Computed values

Within r2SCAN, orthorhombic ZnCdSiO4 (Pnma, No. 62) is found to have a magnetization M of 0.00 μ_B/atom. Within HSE06, triclinic MoSr3O6 (P1, No. 1) is found to have a theoretical min. direct gap of 3.67 eV. cubic Al2Zr6N (Fm-3m, No. 225) was studied in r2SCAN, where its atomic volume equals 19.4 Å³ per atom. The (110) surface plane of cubic CdTe2 (Pa-3, No. 205) was studied in r2SCAN+rVV10, where its surface formation energy equals 0.47 J/m2.